Simulation summary

formula, space group, system, method, remark, ²⁹Si isotropic hyperfine coupling constant [MHz], axial component b of the ²⁹Si hyperfine tensor (A∥ = a + 2b) [MHz]
diamond cubic Si, Fd-3m, "Ge on Si's site next to a vacancy of Si, charge -1, spin 3/2, about C3v symmetry, nucleus: Si with 4 Si at 2.36 to 2.37 Å, 2.37 Å from the atom with the most spin, mean of 3 alike", PBEsol on HSE06 geometries, "the ground state is unsure; rough, as it's sensitive to the k-mesh; the isotropic part lacks core polarization", -3.43, -1.34
4H-silicon carbide, P6_3mc, "substitutional Ti impurity at the Si site, 4H polytype, charge -1, spin 1/2, on the quasi-cubic site of Si, about C1 symmetry, nucleus: Si with 4 C at 1.84 to 1.90 Å, 3.18 Å from the atom with the most spin, the higher in isotropic coupling's size of 2 such", r2SCAN on HSE06 geometries, "not fully relaxed; sensitive to the k-mesh; rough, as it's sensitive to the k-mesh; the isotropic part lacks core polarization", -44.2, -1.71
β-Si3N4, P63/m, "interstitial Pt, charge +1, spin 1/2, about Ci symmetry, nucleus: Si with 4 N at 1.73 to 1.74 Å, 5.65 Å from the atom with the most spin, mean of 2 alike", HSE06, the isotropic part lacks core polarization, -0.55, -0.18
alpha-quartz silica, P3_221, "F-P pair (F(O)–P(Si)), charge +1, spin 1/2, about C1 symmetry, nucleus: Si with 4 O at 1.59 to 1.68 Å, 2.97 Å from the atom with the most spin, mean of 2 alike", PBEsol on HSE06 geometries, this charge is never the stable one; the isotropic part lacks core polarization, 2.28, 0.37